DFT results

Formula	Space group	Functional	Electronic permittivity by r2SCAN	expt.
tetragonal BiOCl	P4/nmm	DFT-r2SCAN	5.58	-
ZnZrTa2O8	P2	DFT-r2SCAN	4.77	-
BeO	P42/mnm	DFT-r2SCAN	2.88	BeO (P63mc): electronic permittivity = 3 (optical dielectric constant)
monoclinic Ba3SiO2	Pm	DFT-r2SCAN	9.88	-
orthorhombic AlLi5S4	Pmmn	DFT-r2SCAN	3.64	-
tetragonal Sr2OTe	P4/nmm	DFT-r2SCAN	4.77	-
triclinic HfTeO3F2	P-1	DFT-r2SCAN	4.03	-
Li2BeH4	R-3	DFT-r2SCAN	2.19	-